DFT results

formula & symmetry & theory & formation energy [eV/atom] \\
\hline
NaKTa$_2$S$_4$ & P$\bar{3}$m1, no. 164 & DFT (PBEsol) & -1.24 \\